DFT results

1. ordered InP<sub>0.5</sub>As<sub>0.5</sub> [P-4m2], +1.6% biaxial strain in (110), no Poisson relaxation: DFT (LDA) lowest Γ-point phonon frequency excluding acoustic modes (imaginary reported as negative) 59.85 cm^-1